First-principles data

PBEsol on HSE06 geometries gives interstitial Hf in diamond cubic Si (space group Fd-3m) (charge 0, spin 1, about C3v symmetry, nucleus: Si with 4 Si at 2.34 to 2.46 Å and 1 Hf at 2.77 Å, 2.77 Å from the atom with the most spin, mean of 3 alike) (remark: the ground state is unsure; sensitive to the k-mesh; the isotropic part lacks core polarization) a ²⁹Si Fermi contact term of -1.83 MHz and an A$_{dip}$(²⁹Si) (A∥ = A$_{iso}$ + 2A_dip) of -4.61 MHz.